Computed values

formula; system; method; remark; result
Ru (0001), bare; inhibitor layer of hexanethiol (bound by HexSH → C6H13S* + ½ H2), slab cell with a surface area of 1.57 nm²; r2SCAN+rVV10; this method missed its lab check on layers' densities and losses; "incremental reaction energy per molecule from 0 to 0.6 molecules per nm² -3.20 eV; incremental reaction energy per molecule from 0.6 to 1.3 molecules per nm² -3.17 eV; incremental reaction energy per molecule from 1.3 to 1.9 molecules per nm² -3.23 eV; incremental reaction energy per molecule from 1.9 to 2.5 molecules per nm² -2.53 eV; incremental reaction energy per molecule from 2.5 to 3.2 molecules per nm² -2.17 eV; incremental reaction energy per molecule from 3.2 to 3.8 molecules per nm² -2.58 eV"
bare Mo(110); inhibitor layer of pyrrole (bound by pyrrole → C4H4N* + ½ H2), 1.54 nm² cell; r2SCAN+rVV10; "this method missed its lab check on layers' densities and losses; the full layer is unfavourable at 200 °C and 100 Pa"; "incremental reaction energy per molecule from 3.9 to 4.6 molecules per nm² -0.16 eV; incremental reaction energy per molecule from 4.6 to 5.2 molecules per nm² 0.78 eV"